Computed values

The F–As complex (F$_{O}$–As$_{Si}$) in quartz (SiO$_2$) in P3$_2$21 (charge -1, spin 1/2, about C1 symmetry, nucleus: O with 1 Si at 1.58 Å and 1 As at 2.04 Å, 2.04 Å from the atom with the most spin) was studied in r2SCAN on HSE06 geometries (remark: this charge is never the stable one; the sign means little, as η is near 1), where its oxygen-17 quadrupole coupling constant (QCC) equals 2.75 MHz.

The F–C complex (F$_{O}$–C$_{O}$) in monoclinic HfO$_2$ (charge 0, spin 1/2, on the O site with 4 Hf at a mean 2.20 Å and the O site with 3 Hf at a mean 2.08 Å, about C1 symmetry, nucleus: O with 4 Hf at 2.15 to 2.29 Å, 2.57 Å from the atom with the most spin) was studied in r2SCAN on HSE06 geometries (remark: this charge is never the stable one), where its oxygen-17 quadrupole coupling constant (QCC) equals -0.98 MHz and its atomic spin population (Voronoi partitioning) equals 0.067 electrons.